| Compound | Symmetry | Functional | Result |
|---|---|---|---|
| Zr2SnS6 | C2/m | r²SCAN+rVV10 | mean electron mass 0.62 electron masses |
| PWO | Cmcm | MS-B86bl | hole mass (harmonic mean over directions) 0.898 m_e; energy relative to the I41/a structure 82.05 meV/atom |